Simulation summary

Within r2SCAN+rVV10, a germanium adatom on iridium (100) is found to have a distance to the nearest Ir atom (at the easiest hop's saddle) of 2.41 Å, a height above the clean surface's outermost atom (at the easiest hop's saddle) of 2.02 Å, a Bader charge (at the easiest hop's saddle) of 0.53 e and a magnitude of its Hirshfeld spin moment (at the easiest hop's saddle) of 0.00 μB.